Within PBEsol, the neutral point defect Ni_P (9-fold site) in hexagonal Ni6ScP4 (P-6m2, hexagonal) (33-site supercell, all Δμ = 0 relative to the elemental phases) is found to have a formation energy E_f of 2.49 eV.
Within PBEsol, the neutral point defect V_Cl in cubic ReRb2Cl6 (Fm-3m, cubic) (36-site supercell, all Δμ = 0 relative to the elemental phases) (remark: not the ground state) is found to have a formation energy E_f of 2.97 eV.